Calculated properties

## fcc copper (110) surface, 7.6 Å film
PBEsol+D3(BJ) results
remark: doubtful: it includes the strain energy of another functional's geometry
surface energy: 2.88 J m-2
lab value: Cu (Fm-3m): mean surface energy = 1.67 J/m² (near melting point)